According to hybrid DFT (HSE06), P on In's site near the interface of pseudomorphic In0.5Ga0.5As on InP(001) (1.0 Å into the InP from interface 1, at a site bonded to 2 As + 2 P) (remark: one site in one model; shallow levels aren't counted) has a stable charge with the Fermi level at the VBM of In0.5Ga0.5As of 2 e and a stable charge with the Fermi level at the CBM of In0.5Ga0.5As of 1 e.
According to TASK, interstitial O near the interface of Al2O3 on cation-terminated In0.5Ga0.5As(001) (0.7 Å into the In0.5Ga0.5As from interface 2, the lower cation-terminated (001) face of In0.5Ga0.5As against Al2O3, bonded to 1 As + 1 In at charge +2, bonded to 1 Al + 1 Ga + 1 In at charge -2) (remark: one site in one model; shallow levels aren't counted; includes a wider rearrangement of the stack; the defect moves or rebonds away from this site; a charge may be bound only by the small cell; its depth differs with its charge) has a stable charge with the Fermi level at the VBM of In0.5Ga0.5As of 0.00 e and a stable charge with the Fermi level at the CBM of In0.5Ga0.5As of -2 e.